compound & symmetry & system & functional & remark & result & experimental value \\
\hline
Mn3B & Pnma & on the lattice of Mn3C & WC & - & density of states within about 0.4 eV of the Fermi energy 1.092 states/eV per atom & - \\
LaPbHfAs$_3$ & No. 11 & - & PBEsol & - & density of states within about 0.4 eV of the Fermi energy 0.379 states/eV per atom & - \\
Cu$_2$SnTe$_3$ & No. 9 & - & r2SCAN & - & density of states within about 0.4 eV of the Fermi energy 0.183 states/eV per atom & - \\
HfTaPt$_2$S$_8$ & No. 10 & - & rev-vdW-DF2 & - & density of states within about 0.4 eV of the Fermi energy 0.382 states/eV per atom & - \\
InAl$_2$N$_2$As & No. 156 & fixed GaAl$_2$N$_2$As cell & AM05 & - & density of states within about 0.4 eV of the Fermi energy 0.263 states/eV per atom & - \\
Ti$_2$PtAl$_3$ & No. 194 & - & HSE06 & - & density of states within about 0.4 eV of the Fermi energy 0.329 states/eV per atom; spin polarisation of the electronic states near the Fermi level -9.90 %; maximum atom-resolved spin moment 0.857 μB & - \\
CuAu-I-type RhMn & - & - & WC & - & density of states within about 0.4 eV of the Fermi energy 1.150 states/eV per atom; maximum atom-resolved spin moment 2.412 μB & ordered moment = 2.3 μB (tetragonal CuAu (L1_0) type, for Mn, 77 K, neutron diffraction) \\
C$_4$H$_{10}$N$_2$Se$_4$ & No. 14 & - & r²SCAN+D3(BJ) & - & density of states within about 0.4 eV of the Fermi energy 0.116 states/eV per atom & - \\
Pt$_2$F$_5$ & No. 15 & - & PBEsol & doubtful & density of states within about 0.4 eV of the Fermi energy 0.619 states/eV per atom & - \\
La$_2$Pt$_8$P & No. 38 & [100] axis strained uniaxially by +0.8% & r2SCAN & - & density of states within about 0.4 eV of the Fermi energy 0.434 states/eV per atom; strain energy 0.728 meV per atom; σ$_{uniaxial}$ (tensile > 0) 1.577 GPa & - \\
Ti$_{10}$Zn$_8$AlGa & No. 139 & - & WC & - & density of states within about 0.4 eV of the Fermi energy 0.964 states/eV per atom & - \\
Zn$_2$SnGeAs$_4$ & No. 40 & - & r2SCAN & - & density of states within about 0.4 eV of the Fermi energy 0.099 states/eV per atom & - \\
Ta$_2$CrFe & No. 225 & - & LDA & - & density of states within about 0.4 eV of the Fermi energy 0.712 states/eV per atom & - \\
NpB$_2$ (neptunium diboride) & No. 191 & - & PBEsol+SOC & - & density of states within about 0.4 eV of the Fermi energy 1.035 states/eV per atom; maximum atom-resolved spin moment 1.315 μB; maximum absolute m$_{orb}$ over all atomic sites 0.970 μB & - \\
Ti$_2$TaAlIr$_4$Co$_8$ & No. 42 & - & r2SCAN & - & density of states within about 0.4 eV of the Fermi energy 0.732 states/eV per atom; spin polarisation of the electronic states near the Fermi level -60.90 %; maximum atom-resolved spin moment 1.764 μB & - \\
Al3B4N4P3 & Imm2 & - & rev-vdW-DF2 & doubtful & density of states within about 0.4 eV of the Fermi energy 0.147 states/eV per atom & - \\
Zr$_5$Ge$_3$ & No. 193 & ε$_{biax}$ = +2% in the (0001) plane & MS1 & - & density of states within about 0.4 eV of the Fermi energy 0.497 states/eV per atom & - \\
HfZr$_2$Ni$_4$Ge$_4$ & No. 71 & [100] axis strained uniaxially by -1% & vdW-DF2 & - & density of states within about 0.4 eV of the Fermi energy 0.446 states/eV per atom & - \\
CaY$_3$Al$_8$ & No. 160 & - & r2SCAN & - & density of states within about 0.4 eV of the Fermi energy 0.497 states/eV per atom & - \\
CuAu-I-type NiMn & - & fixed RuMn cell & PBEsol+SOC & - & density of states within about 0.4 eV of the Fermi energy 1.098 states/eV per atom; maximum atom-resolved spin moment 3.177 μB; maximum absolute m$_{orb}$ over all atomic sites 0.014 μB & - \\
Sc$_3$Nb$_3$Rh$_4$In$_6$ & No. 38 & - & r2SCAN & - & density of states within about 0.4 eV of the Fermi energy 0.533 states/eV per atom & - \\
SnTaVS$_6$ & No. 163 & - & LDA & - & density of states within about 0.4 eV of the Fermi energy 0.506 states/eV per atom; spin polarisation of the electronic states near the Fermi level 44.79 %; maximum atom-resolved spin moment 0.845 μB & - \\
Zr4Ir4Si3Ge & Pm & - & r²SCAN+SOC & - & density of states within about 0.4 eV of the Fermi energy 0.506 states/eV per atom & - \\
Y$_2$Pt$_{10}$Cd$_3$Ga & No. 38 & - & PBEsol & - & density of states within about 0.4 eV of the Fermi energy 0.489 states/eV per atom & - \\